Simulation summary

a regular As-As bond with added N near the interface of Al2O3 on As-terminated In0.5Ga0.5As(001), 1.2 Å into the In0.5Ga0.5As from interface 1, the upper As-terminated (001) face of In0.5Ga0.5As against Al2O3
functional: r2SCAN
remark: one site in one model; includes a wider rearrangement of the stack; the same calculation in HSE06 missed its lab check
transition level above valence band of In0.5Ga0.5As (+1/-1): 0.00 eV